Calculations on a sheet of AsInS4 (strained +1% along both in-plane axes) with revPBE (remark: doubtful: the average over energy may be far from the value at the Fermi level itself, and can even change the other way) yield a N(E) within ~0.2 eV of EF of 0.410 states/eV per atom.